Simulation summary

According to r²SCAN, Pd segregant at the Ti-terminated Ru(0001)/TiN(111) coincidence interface (lowest-energy site, one solute atom per 1.01 nm², 16:13 surface unit cell match, twist angle 13.9°, TiN strain 0.3% and 0.3%) (remark: an idealized interface, with no sites tried inside the TiN) has a d_min(Pd-Ru) at the Pd solute of 2.67 Å, a d_min(Pd-Ti) at the Pd solute of 2.75 Å, a d_min(Pd-N) at the Pd solute of 3.31 Å, a QTAIM charge of the Pd solute of -0.67 e, a local magnetic moment of the Pd solute from Hirshfeld analysis of 0.00 Bohr magnetons and a V_Vor(Pd solute) of 14.4 Å³.
At the harmonic transition-state theory on optB88-vdW//rev-vdW-DF2 level, the reaction Co(cyclo[C(CHCH3)CHCHCHCH])* → Co* + cyclo[C(CHCH3)CHCHCHCH]* on Co(0001) (remark: the same calculation in rev-vdW-DF2 missed its lab check on barriers; an adsorbate's ring lies on the surface, and has nearly left its metal) shows a log₁₀ of the forward rate constant kf (s⁻¹) at 200 °C of 10.4, a log₁₀ of the forward rate constant kf (s⁻¹) at 300 °C of 10.8 and a log₁₀ of the forward rate constant kf (s⁻¹) at 400 °C of 11.0.
At the r2SCAN with half a core hole level, an O atom (neighbours In at 2.08 Å (which has 5 O), In at 2.15 Å (5 O), In at 2.15 Å (5 O), In at 2.42 Å (6 O)) in amorphous In-Ga-O with In:Ga = 2:1 (quenched sample no. 1, free of defects, convolved with a 1 eV broadening function, energies calibrated on the observed peak of ZnO) (remark: not checked against measurements; a learned potential made the glass) shows a σ_peak (O K-edge absorption, 1st of 2 peaks) of 1.37 Mb and a X-ray absorption cross-section σ at the 2nd of 2 O K-edge peaks of 0.87 Mb.
According to ωB97X-D3(BJ), the homogeneous gas reaction in which Ru(C6H6) oxidatively adds PH3 to afford RuH(C6H6)(PH2) has a d(P–H) of the broken bond in the product of 2.33 Å, a MBO(P···H) for the cleaved bond in the product of 0.13, a d(Ru–P) of the new bond in the product of 2.13 Å, a MBO of the newly formed Ru–P bond in the product of 1.48, a d(Ru–H) of the new bond in the product of 1.61 Å and a MBO of the newly formed Ru–H bond in the product of 0.81.
At the r2SCAN+rVV10 level, the band of the umbrella of GeH3 bonded to Ge (one mode per cell) at the reacting site after the step Ge2H6(g) → Ge2H5* + H* (at the two atoms of one dimer (bare Ge and bare Ge)) on Si(001)-2×1 with adsorbed H on all spectator sites (A_cell = 2.4 nm²) (remark: not checked against measurements; the product may have lower forms) shows an IR intensity per cell with the field normal to the surface of 1.9 km/mol.
According to r2SCAN+rVV10, polar orthorhombic (Pca21) Hf0.5Zr0.5O2 with Ti on 12.5% of the cation sites ((111) film at 0% biaxial strain, one quasi-random Hf14Zr14Ti4O64 cell, uniform polarization reversal with oxygen crossing the cation planes, through Pbcm) has a mean anion shift relative to the cation sublattice of 0.707 Å and an effective charge per anion over the polarization reversal path of -2.03 e.
According to r2SCAN+rVV10//rev-vdW-DF2, NH3* → NH2* + H* on Rh(111) with 2.5 nm⁻² of preadsorbed N,N'-dimethylacetamidinate (1.57 nm² cell, Me-amd: N,N'-dimethylacetamidinate) (remark: the same calculation in rev-vdW-DF2 missed its lab check on clean surfaces' barriers; the slab's lower magnetic state isn't used) has an ETS − EIS, with the adsorbed reactant as initial state of 1.31 eV, a reverse activation barrier from the separately adsorbed products of 1.39 eV and an apparent activation energy relative to the gas-phase reactant of 0.33 eV.
According to LDA on r2SCAN+rVV10 geometries, a shorted metal-ferroelectric-metal structure of Pca2_1 HfO2(001) with W(110) as top and bottom electrodes (8 cation planes thick, bcc W strained to fit the film, abrupt single-domain model, polarization counted from cubic fluorite, with 1/2 N added for each outermost cation at its top interface, polarized away from the top interface) (remark: not checked against measurements) has a Φn(top interface) − Φn(stoichiometric top interface) of 0.09 eV.
According to HSE06 ΔSCF on r2SCAN geometries, an O atom (of a hydroxyl; neighbours In at 2.14 Å (which has 5 O), In at 2.37 Å (6 O), In at 2.43 Å (5 O); H at 0.986 Å; 0.99 Å from the defect) at interstitial H (charge +1; as a hydroxyl; nearest metals In at 2.5 Å, In at 2.6 Å, In at 2.8 Å, In at 2.9 Å and Ga at 3.1 Å) in amorphous InGaZnO_x (In/Ga/Zn molar ratio 2/3/1) (remark: a learned potential made the glass; without the cell's charged background, about 0.2 eV higher per unit of positive charge) has a ΔEB(O 1s) with respect to the pristine-film O average of 1.48 eV.
At the rev-vdW-DF2 level, the reaction Si2Cl6* → 2 SiCl3* on Co/Si-terminated CoSi(100) precovered with 2.6 acac per nm² (1.56 nm² cell, acac: acetylacetonate) (remark: this method missed its lab check on clean surfaces' barriers; a lower path, on which other bonds change too, may exist) shows an ETS − EIS, with the adsorbed reactant as initial state of 2.24 eV and an apparent activation energy relative to the gas-phase reactant of 1.71 eV.
At the rev-vdW-DF2 level, the transition-state structure for O diffusing into CoSi2(110) (Co/Si termination) (O adlayer at 4.9 atoms nm⁻², 4 per cell, its weakest-bound atom between the most stable site no deeper than 2.15 Å and the most stable site 2.15–4.3 Å deep, other adatoms left on the surface) shows a vertical offset of O above the highest atoms of the clean substrate of -1.99 Å, a shortest O–Si distance of 1.72 Å, a shortest O–Co distance of 1.88 Å, a distance from O to its nearest O neighbor in the adlayer of 3.05 Å and a Bader charge on O of -1.53 e.
According to r2SCAN+rVV10, the antiparallel MgCl2 (top)/HfS2 (bottom) bilayer during a lateral shift from AbC AcB to AbC BaC stacking (stacking listed bottom to top, anions in uppercase, layers strained to a common in-plane lattice constant) (remark: not checked against measurements) has a cell parameter a of 3.622 Å, a biaxial strain in the HfS2 layer of -0.14 %, a biaxial strain in the MgCl2 layer of 0.26 %, a change in the potential step ΔV = V(vacuum above) − V(vacuum below) of -6.9 mV, a switchable out-of-plane polarization P_2D (half the absolute change in dipole per area) of 0.030 pC/m and an areal interlayer binding energy of the AbC AcB stacked bilayer of 13.34 meV Å⁻².